Simulation summary

When a (110) slab of orthorhombic ditantalum pentoxide in Cmmm (3.7 Å thick layer) is calculated with LDA, the calculated band gap is 2.81 eV. As measured, bulk Ta2O5 (phase not stated) has a band gap of 4.0 eV.
When a sheet of Hf2ZrS6 is calculated with HSE06@PBE, the calculated band gap is 2.08 eV.
When a (110) slab of tetragonal TiZrC2 in P4/mmm (6.8 Å thick layer) is calculated with GGA-PBE, the calculated band gap is 0.00 eV.
When a sheet of 3R-moly disulfide (3 monolayers) is calculated with HSE06@PBE, the calculated band gap is 1.57 eV.